Calculated properties

Compound, Space group, System, Functional, Remark, Result, experimental value
NbW3S2Se6, Cm, under biaxial strain of +1.6% in the (001) plane, GFN1-xTB (tight binding), "doubtful: the average over energy may be far from the value at the Fermi level itself, and can even change the other way", density of states within about 0.4 eV of the Fermi level 0.315 states/eV per atom, -
Ag5Pb2O6, P-31m, -3.6% uniaxial strain along [0001], vdW-DF-C09, -, "density of states within about 0.4 eV of the Fermi level 0.124 states/eV per atom; energy relative to the unstrained cell 7.174 meV/atom; uniaxial stress, positive in tension -3.976 GPa", -
WSiC2, Pm, -, DFT-PBE, -, density of states within about 0.4 eV of the Fermi level 0.338 states/eV per atom, -
WMo6C7, P-6m2, -, TPSS, -, density of states within about 0.4 eV of the Fermi level 0.213 states/eV per atom, -
VCoSi, Pnma, under biaxial strain of -3% in the (001) plane, DFT-PBEsol, "doubtful: the average over energy may be far from the value at the Fermi level itself, and can even change the other way", density of states within about 0.4 eV of the Fermi level 0.727 states/eV per atom, -
Na2PF, P3, +0.75% uniaxial strain along [0001], DFT-PBEsol, -, "density of states within about 0.4 eV of the Fermi level 0.389 states/eV per atom; energy relative to the unstrained cell 0.067 meV/atom; uniaxial stress, positive in tension 0.317 GPa", -
Ba3TaTi2O9, P4/mmm, external pressure of 6 GPa, DFT-PBE, -, density of states within about 0.4 eV of the Fermi level 0.184 states/eV per atom, -
Ir4CoCu4Al7, Cmm2, under biaxial strain of -2.25% in the (100) plane, DFT-PBE, -, density of states within about 0.4 eV of the Fermi level 0.416 states/eV per atom; spin polarisation near the Fermi level -37.90 %; largest spin moment on one atom 1.565 μB, -
MgCoTe4, P21/c, -, DFT-PBEsol, -, density of states within about 0.4 eV of the Fermi level 0.446 states/eV per atom; spin polarisation near the Fermi level 15.55 %; largest spin moment on one atom 0.589 μB, -
V2TaNbO8, Pm, ISPIN = 1, DFT-PBE, -, density of states within about 0.4 eV of the Fermi level 0.709 states/eV per atom, -
BaZrNi10, P6/mmm, under biaxial strain of -1% in the (0001) plane, DFT-PBE, -, "density of states within about 0.4 eV of the Fermi level 1.155 states/eV per atom; spin polarisation near the Fermi level -33.66 %; largest spin moment on one atom 0.396 μB; energy relative to the unstrained cell 2.605 meV/atom; mean in-plane stress, positive in tension -2.714 GPa", -
Pt8GeSi7, Pm, -, DFT-PBE, -, density of states within about 0.4 eV of the Fermi level 0.255 states/eV per atom, -
WHfV2O8, Cmmm, using the WTiV2O8 cell parameters, DFT (LDA), doubtful, density of states within about 0.4 eV of the Fermi level 0.548 states/eV per atom; spin polarisation near the Fermi level 26.27 %, -
NbTi3O8, Pmm2, -, DFT-PBEsol, -, density of states within about 0.4 eV of the Fermi level 0.469 states/eV per atom, -
CsCl-type PdMn, -, under biaxial strain of -1.5% in the (110) plane, DFT-PBE, -, density of states within about 0.4 eV of the Fermi level 0.581 states/eV per atom; largest spin moment on one atom 3.764 μB, "unstrained PdMn (CuAuI type, P4/mmm): ordered moment = 4.4 μB (for Mn, 298 K, neutron diffraction)"
LiMg2Mn3O8, R3m, external pressure of 15 GPa, DFT (LDA), -, density of states within about 0.4 eV of the Fermi level 0.200 states/eV per atom; spin polarisation near the Fermi level -97.15 %; largest spin moment on one atom 2.146 μB, -
TiWSn4, Fdd2, -, revTPSS, -, density of states within about 0.4 eV of the Fermi level 0.565 states/eV per atom, -
MoSn3S8, R-3m, +2.4% biaxial strain in the (0001) plane, PW91, -, density of states within about 0.4 eV of the Fermi level 0.480 states/eV per atom, -
Ba3Mo2O7, I4/mmm, under biaxial strain of -3% in the (110) plane, vdW-DF-cx, -, "density of states within about 0.4 eV of the Fermi level 0.349 states/eV per atom; energy relative to the unstrained cell 24.69 meV/atom; mean in-plane stress, positive in tension -9.712 GPa", -
CoAgAl2, P4/mmm, spins antiparallel between neighbouring (100) planes, DFT-PBEsol, -, density of states within about 0.4 eV of the Fermi level 0.456 states/eV per atom; largest spin moment on one atom 0.193 μB; energy relative to the ferromagnetic start 17.66 meV per Co atom, -
CdSnCuO3, P4mm, -, PBEsol+D3(BJ), doubtful, density of states within about 0.4 eV of the Fermi level 0.246 states/eV per atom, -
Zr4AlN3, P63/mmc, on the lattice of Ti4AlN3, DFT-PBEsol, -, density of states within about 0.4 eV of the Fermi level 0.215 states/eV per atom, -
ZnMn2Se4, Fd-3m, +1.5% uniaxial strain along [001], DFT-PBE, -, density of states within about 0.4 eV of the Fermi level 0.518 states/eV per atom; spin polarisation near the Fermi level 29.48 %; largest spin moment on one atom 3.628 μB, -
NbW3Se8, Imm2, under biaxial strain of +2% in the (010) plane, GFN1-xTB (tight binding), -, "density of states within about 0.4 eV of the Fermi level 0.305 states/eV per atom; energy relative to the unstrained cell 8.086 meV/atom; mean in-plane stress, positive in tension 3.284 GPa", -